Simulation summary

According to rev-vdW-DF2, the band of the Si-O stretch of OH bonded to Si (mixed with the symmetric N-C stretch of CH3 bonded to N; one mode per cell) at the reacting site after the step O-H* + HfCp(NMe2)3 → O-Hf(NMe2)3* + CpH on low-cristobalite SiO₂(101) (single-silanol coverage: 4.9 nm⁻²) (lateral cell size 1.6 nm²) (remark: not checked against measurements; the product may have lower forms) has an infrared intensity (per cell, field normal to the surface) of 19 km/mol.